1. orthorhombic Mn₃NiZnB₄ (space group Imm2): r2SCAN meta-GGA net magnetization 0.8 Bohr magnetons per atom
2. Gd2S3-type scandium oxide: HSE06 hybrid DFT net magnetization 0.0 Bohr magnetons per atom
3. tetragonal Tl₂Cd₃Te₄ (space group P4̄m2): r2SCAN+rVV10 net magnetization 0.0 Bohr magnetons per atom
4. rhombohedral Mg₇Bi₅ (space group R3̄m): r2SCAN+rVV10 net magnetization 0.0 Bohr magnetons per atom
5. tetragonal CoTiAs₂O₆ (space group I4̄2d): r2SCAN+U net magnetization 0.0 Bohr magnetons per atom
6. LiScCrSe3 (space group P6322): r2SCAN+rVV10 net magnetization 0.7 Bohr magnetons per atom
7. triclinic Ba₂Ni₃F₁₂ (space group P1̄): r2SCAN+U (remark: the magnetic order is undecided) net magnetization 0.2 Bohr magnetons per atom
8. tetragonal TiWBr₆ (space group P4₂/m): r2SCAN+U (remark: the magnetic order is undecided) net magnetization 0.5 Bohr magnetons per atom
9. triclinic K₃Bi₂Br₉ (space group P1): r2SCAN+rVV10 net magnetization 0.0 Bohr magnetons per atom
10. hexagonal Be₄SiN₄ (space group P6₃mc): r2SCAN meta-GGA net magnetization 0.0 Bohr magnetons per atom
11. hexagonal LiAuSn (space group P6₃/mmc): r2SCAN meta-GGA net magnetization 0.0 Bohr magnetons per atom
12. tetragonal MgHf₃Re₂ (space group P4/mmm): r2SCAN meta-GGA net magnetization 0.0 Bohr magnetons per atom